First-principles data

[DFT-r2SCAN] amorphous In-Zn mixed oxide with a molar In-to-Zn ratio of 1:2, O atom (bonded to 2 In and 2 Zn; 3.19 Å from the defect) at interstitial H (charge -1; as H on metal; nearest metals In at 1.9 Å, In at 2.0 Å, Zn at 2.8 Å, In at 2.9 Å and Zn at 3.1 Å) (remark: such values missed their lab check; a learned potential made the glass; usually not the lowest form at this charge): C_Q(¹⁷O) = 4.91 MHz, quadrupolar asymmetry parameter ηQ = 0.12
[optB86b-vdW] bilayer of α-In2Se3-type In2S3 (fourfold side down) on α-In2Se3-type In2S3 (fourfold side up) sliding from AcBbA BcCaB to AcBbA CaAbC stacking, +4% in-plane biaxial strain, sites labeled bottom to top, uppercase for anions and lowercase for cations (remark: not checked against measurements; this method probably binds layers somewhat too strongly): binding energy per area between adjacent layers = 19.26 meV/Å²
[HSE06 (partly with r²SCAN force constants) + T-matrix and Boltzmann transport] zincblende silicon carbide, magnesium atom occupying a carbon lattice site, charge state 0, optimized geometry with off-center Mg, similar to an interstitial-vacancy complex (remark: the same calculation in r2SCAN missed its lab check; may not be converged in the phonon mesh; from a small supercell, whose images affect the defect strongly): number density of defects degrading the 300 K lattice thermal conductivity by 10% = 1.9e+18 per cm³, number density of defects degrading the 300 K lattice thermal conductivity by 50% = 3.3e+19 per cm³
[r²SCAN (VASP)] boron phosphide [No. 216], substitutional Y solute on the B site at a coherent (111) twin boundary, rotational twin, defect charge q = 0: closest yttrium–phosphorus contact at the position nearest the plane of the fault = 2.425 Å, Y off-site displacement (site nearest the fault plane) = 0.91 Å, shortest Y–P bond length far from the fault = 2.420 Å, Y off-site displacement (far from the fault plane) = 0.85 Å, relaxation volume Ω_rel in the bulk-like region distant from the fault = 22.8 Å3